When BaYAgS₃ (P2₁/m) is calculated with r2SCAN+rVV10, the electric field gradient (EFG) V_zz at yttrium nuclei is 2.79 ×10²¹ V/m² and the EFG asymmetry parameter η at the Y site is 0.79.

When Bi₂TeSeI₂ (Pm) is calculated with r2SCAN+rVV10, the electric field gradient (EFG) V_zz at tellurium nuclei is -8.89 ×10²¹ V/m², the EFG asymmetry parameter η at the Te site is 0.45, the electric field gradient (EFG) V_zz at selenium nuclei is -5.42 ×10²¹ V/m² and the EFG asymmetry parameter η at the Se site is 0.73.

When Rb₂Ni₂PoO₆ (C2/m) is calculated with r2SCAN+U, the electric field gradient (EFG) V_zz at rubidium nuclei is -12.7 ×10²¹ V/m², the EFG asymmetry parameter η at the Rb site is 0.20, the modulus of the rubidium nuclear quadrupole coupling e²Qq/h is 40.9 MHz, the highest Rb NQR frequency is 20.6 MHz, the electric field gradient (EFG) V_zz at nickel nuclei is 0.66 ×10²¹ V/m² and the EFG asymmetry parameter η at the Ni site is 0.23.

We ran r²SCAN on Ti₃Ta₂Mo₃ (Immm) and found that its electric field gradient (EFG) V_zz at tantalum nuclei is 6.74 ×10²¹ V/m², its EFG asymmetry parameter η at the Ta site is 0.01, its modulus of the tantalum nuclear quadrupole coupling e²Qq/h is 516 MHz and its highest Ta NQR frequency is 111 MHz.

We ran r2SCAN+rVV10 on TlIn₂Ga₃I₆ (C2/m) and found that its electric field gradient (EFG) V_zz at thallium nuclei is -2.23 ×10²¹ V/m², its EFG asymmetry parameter η at the Tl site is 0.09, its electric field gradient (EFG) V_zz at indium nuclei is -0.84 ×10²¹ V/m², its EFG asymmetry parameter η at the In site is 0.03, its modulus of the indium nuclear quadrupole coupling e²Qq/h is 15.7 MHz and its highest In NQR frequency is 2.61 MHz.

When Sr₃MgAl (Cmcm) is calculated with r²SCAN, the electric field gradient (EFG) V_zz at magnesium nuclei is -0.19 ×10²¹ V/m², the EFG asymmetry parameter η at the Mg site is 0.02, the modulus of the magnesium nuclear quadrupole coupling e²Qq/h is 0.897 MHz, the highest Mg NQR frequency is 0.269 MHz, the electric field gradient (EFG) V_zz at aluminum nuclei is 0.40 ×10²¹ V/m² and the EFG asymmetry parameter η at the Al site is 0.22.

When Mn₅As (C2/m) is calculated with r²SCAN, the electric field gradient (EFG) V_zz at arsenic nuclei is 5.08 ×10²¹ V/m², the EFG asymmetry parameter η at the As site is 0.94, the modulus of the arsenic nuclear quadrupole coupling e²Qq/h is 38.2 MHz and the highest As NQR frequency is 21.7 MHz.

When YAg₂Al₂ (I4/mmm) is calculated with r²SCAN, the electric field gradient (EFG) V_zz at yttrium nuclei is 2.67 ×10²¹ V/m², the EFG asymmetry parameter η at the Y site is 0.00, the electric field gradient (EFG) V_zz at silver nuclei is -1.12 ×10²¹ V/m², the EFG asymmetry parameter η at the Ag site is 0.00, the electric field gradient (EFG) V_zz at aluminum nuclei is 0.26 ×10²¹ V/m² and the EFG asymmetry parameter η at the Al site is 0.00.